Simulation summary

ZrNb3C4(11-20) surface in R-3m, no. 166, 4.8 Å thick layer
functional: GGA-PBE
near-Fermi-level density of states (DOS, window half-width ≈ 0.2 eV): 0.607 states/eV per atom

MgZrRuIn(110) surface in P4mm, no. 99, 4.6 Å thick layer
functional: GGA-PBEsol
near-Fermi-level density of states (DOS, window half-width ≈ 0.2 eV): 0.701 states/eV per atom

Mo3B2(100) surface in P4/mbm, no. 127, 6.0 Å thick layer
functional: GGA-PBE
near-Fermi-level density of states (DOS, window half-width ≈ 0.2 eV): 0.501 states/eV per atom

Ag in R-3m, no. 166
functional: GGA-PBEsol
near-Fermi-level density of states (DOS, window half-width ≈ 0.2 eV): 0.274 states/eV per atom
average Fermi velocity: 13.20 10⁵ m/s